We ran GGA-PBE on GeSi3O8 (space group C2) (+0.5% biaxial strain in the (001) plane) and found that its CBM effective mass is 0.62 m0.
We ran rVV10 on GaB3N2P2 (space group Pmm2, No. 25) and found that its CBM effective mass is 0.51 m0.
When ordered Mg0.25Zn0.75O (space group Amm2, No. 38) ((010) in-plane biaxial strain of -2.4%) is calculated with GGA-PBEsol, the CBM effective mass is 0.22 m0.
We ran vdW-DF-cx on KCaCO3F (space group P-6m2, No. 187) ((0001) in-plane biaxial strain of -1%) and found that its CBM effective mass is 0.61 m0.
When AgBiO2 (space group R-3m, No. 166) (+1.5% (0001) biaxial strain, out-of-plane dimension fixed) is calculated with PBE+D3(BJ), the CBM effective mass is 0.45 m0.
We ran LDA on HfSnSiGeO8 (space group I-4m2, No. 119) and found that its CBM effective mass is 0.35 m0.
We ran WC on ZrPtS4 (space group P2/m, No. 10) and found that its CBM effective mass is 0.42 m0.
When an isolated sheet of antimony tritelluride is calculated with r²SCAN+D3(BJ), the CBM effective mass is 0.11 m0.
We ran GGA-PBEsol on BaPbTi2O6 (space group I4mm, No. 107) ((001) in-plane biaxial strain of +0.8%) (remark: doubtful) and found that its CBM effective mass is 0.67 m0.
We ran r²SCAN on ordered SnSe1.25S0.75 (space group Cm, No. 8) ((010) in-plane biaxial strain of +1%) and found that its CBM effective mass is 0.35 m0.
When ordered W0.5Mo0.5O3 (space group Amm2, No. 38) is calculated with GGA-PBEsol, the CBM effective mass is 0.45 m0.
We ran GGA-PBEsol on manganese(II) selenide (space group R-3m, No. 166) ((11-20) in-plane biaxial strain of -1%) (remark: doubtful: the gap is so narrow that the bands may be inverted) and found that its CBM effective mass is 0.70 m0.